First-principles data

* Ca4PdGe3 [Pmm2]: r2SCAN meta-GGA V/N 25 Å^3/atom
* S₄Ta [#15]: r²SCAN+rVV10 rigidity modulus 11.3 GPa, tensile modulus 29.3 GPa, Poisson's ratio 0.29, D_calc 4.60 g/cm^3, bulk modulus under hydrostatic loading 17.8 GPa, universal anisotropic index 7.8